Simulation summary

Task: estimate the PBE-D3 result for the silver form of boron-substituted laumontite-type silica with 4 Ge.
Answer: energy released on binding CO 89.9 kJ/mol, energy released on binding CO2 48.3 kJ/mol, D_calc 2.74 g/cm^3 and diameter of the largest free sphere (D_f) 2.5 Å